Simulation summary

| crystal | space group | case | functional | result | observed |
|---|---|---|---|---|---|
| Co₂NaO₄ | P2₁/m | - | r²SCAN+U | calculated density 4.52 g/cm³; decomposition energy (negative if stable) -4 meV atom⁻¹ | - |
| Li7Sb2 | P-3m1 | - | DFT-PBE | calculated density 3.08 g/cm³; decomposition energy (negative if stable) 33 meV atom⁻¹; cohesive energy 2.39 eV atom⁻¹; N(E_F) 0.15 per eV per atom | - |
| ReVCl₆ | P31m | - | r²SCAN+U | calculated density 3.57 g/cm³; decomposition energy (negative if stable) 22 meV atom⁻¹ | - |
| HfSrTe₃ | Pnma | - | r²SCAN+rVV10 | calculated density 6.81 g/cm³; cohesive energy 4.58 eV atom⁻¹; N(E_F) 0.03 per eV per atom | - |
| Y3BiO4I4 | P4mm | - | r²SCAN+rVV10 | calculated density 6.09 g/cm³; cohesive energy 5.28 eV atom⁻¹ | - |
| RbKTe2 | P-62m | - | r²SCAN+rVV10 | calculated density 3.55 g/cm³; decomposition energy (negative if stable) 28 meV atom⁻¹; cohesive energy 2.69 eV atom⁻¹ | - |
| RhLaTe | F4̄3m | - | DFT-r2SCAN | calculated density 8.01 g/cm³; cohesive energy 5.15 eV atom⁻¹ | - |
| HgK₂Se₂ | Ibam | spin polarization neglected | r²SCAN+rVV10 | calculated density 4.55 g/cm³; cohesive energy 2.58 eV atom⁻¹ | - |
| Al₄Co₈Fe₃Ti | R3̄m | - | DFT-r2SCAN | calculated density 7.14 g/cm³; decomposition energy (negative if stable) 13 meV atom⁻¹; cohesive energy 4.86 eV atom⁻¹; N(E_F) 0.25 per eV per atom | - |
| SbICl2 | Pnma | - | r²SCAN+D4 | calculated density 3.88 g/cm³ | - |
| HfMoO₇Te | P3̄ | - | r²SCAN+D4 | calculated density 5.12 g/cm³; decomposition energy (negative if stable) 53 meV atom⁻¹ | - |
| CuHfSi₂ | P4/nmm | - | DFT-r2SCAN | calculated density 8.22 g/cm³; decomposition energy (negative if stable) 8 meV atom⁻¹; cohesive energy 5.37 eV atom⁻¹; N(E_F) 0.34 per eV per atom | - |
| NaOCN | I4̄ | - | DFT-PBE | calculated density 1.43 g/cm³; decomposition energy (negative if stable) 49 meV atom⁻¹; cohesive energy 5.25 eV atom⁻¹ | - |
| Gd2MgGe2 | P4/mbm | - | DFT-PBE | calculated density 6.93 g/cm³; cohesive energy 4.04 eV atom⁻¹; N(E_F) 0.30 per eV per atom | - |
| FeOsO4 | P2/c | - | r²SCAN+U | calculated density 8.16 g/cm³; decomposition energy (negative if stable) 12 meV atom⁻¹ | - |
| Pt₅TiSc₂ | P4/mmm | - | DFT-PBE | calculated density 14.13 g/cm³; decomposition energy (negative if stable) 52 meV atom⁻¹; cohesive energy 6.18 eV atom⁻¹; N(E_F) 0.64 per eV per atom | - |
| Li8Bi2O7 | Cm | - | DFT-r2SCAN | calculated density 4.80 g/cm³; cohesive energy 3.96 eV atom⁻¹ | - |
| In₂BaO₄ | P2₁/m | - | DFT-r2SCAN | calculated density 6.22 g/cm³; decomposition energy (negative if stable) -18 meV atom⁻¹; cohesive energy 4.77 eV atom⁻¹ | - |
| Li₅CSe₂ | I4/m | - | DFT-r2SCAN | calculated density 2.57 g/cm³; decomposition energy (negative if stable) 29 meV atom⁻¹; cohesive energy 3.64 eV atom⁻¹ | - |
| LiCrVTe3 | Cmc21 | - | r²SCAN+rVV10 | calculated density 6.06 g/cm³; decomposition energy (negative if stable) 33 meV atom⁻¹; cohesive energy 3.64 eV atom⁻¹; N(E_F) 0.23 per eV per atom | - |
| CrFeNi2 | Pmma | - | DFT-r2SCAN | calculated density 8.14 g/cm³; decomposition energy (negative if stable) 74 meV atom⁻¹; cohesive energy 4.38 eV atom⁻¹; N(E_F) 0.60 per eV per atom | - |
| HgTe | F4̄3m | - | DFT (LDA) | calculated density 8.18 g/cm³; N(E_F) 0.01 per eV per atom | density 8.079 g/cm³ (single crystal, 290 K) |
| Cr3Si-type V₃As | - | - | DFT-PBE | calculated density 7.15 g/cm³; decomposition energy (negative if stable) -136 meV atom⁻¹; cohesive energy 5.23 eV atom⁻¹; N(E_F) 0.45 per eV per atom | - |
| K3Ta2W2O12 | P4/mmm | - | DFT-r2SCAN | calculated density 7.12 g/cm³; decomposition energy (negative if stable) 25 meV atom⁻¹; cohesive energy 6.24 eV atom⁻¹; N(E_F) 0.13 per eV per atom | - |
| SnIr₂B₂ | Fddd | - | DFT-PBE | calculated density 11.63 g/cm³; cohesive energy 6.14 eV atom⁻¹; N(E_F) 0.34 per eV per atom | - |
| MoV₂O₆F₄ | P2₁ | - | r²SCAN+rVV10 | calculated density 3.78 g/cm³; cohesive energy 5.35 eV atom⁻¹ | - |
| cubic HfPbO₃ | - | - | DFT-r2SCAN | calculated density 10.21 g/cm³; decomposition energy (negative if stable) 61 meV atom⁻¹; cohesive energy 6.26 eV atom⁻¹ | - |
| CoSc₃C₄ | Immm | - | DFT-PBE | calculated density 4.51 g/cm³; decomposition energy (negative if stable) -67 meV atom⁻¹; cohesive energy 6.56 eV atom⁻¹; N(E_F) 0.41 per eV per atom | - |
| NiSrTeO₆ | P6₃ | - | r²SCAN+U | calculated density 4.93 g/cm³; decomposition energy (negative if stable) 45 meV atom⁻¹ | - |
| Pd₄Cr₂Ge | I4/mmm | - | DFT-PBE | calculated density 9.13 g/cm³; decomposition energy (negative if stable) 80 meV atom⁻¹; cohesive energy 4.02 eV atom⁻¹; N(E_F) 0.40 per eV per atom | - |
| Y2Mn3S6 | C2/m | - | DFT-r2SCAN | calculated density 3.82 g/cm³; cohesive energy 4.89 eV atom⁻¹ | - |
| spinel Sc₂ZnO₄ | - | - | DFT-r2SCAN | calculated density 4.38 g/cm³; decomposition energy (negative if stable) 41 meV atom⁻¹; cohesive energy 6.17 eV atom⁻¹ | - |